fluorinated monoclinic HfO2(-111), with 18.3 F per nm², reaction Hf(C2H5)4* → Hf vacancy + Hf(C2H5)4(g) at a top Hf atom (originally bonded to 6 F; already out on the surface, 6.3 Å from its lattice site), in a rebuilt form of the surface, 1.31 nm² cell
functional: r2SCAN+rVV10
remark: not checked against measurements; includes a rearrangement of the surface; the surface has many rebuilt forms, and lower ones may exist; the surface is metastable, as it has a lower form
ΔE_des of the etch product: 1.96 eV